DFT results

BeAg2SiTe2Se2 (space group C2, No. 5) by WC (remark: doubtful: it includes the strain energy of another functional's geometry) => mixing energy relative to BeAg<sub>2</sub>SiTe<sub>4</sub> and BeAg<sub>2</sub>SiSe<sub>4</sub> in the I-4 structure 14.96 meV atom⁻¹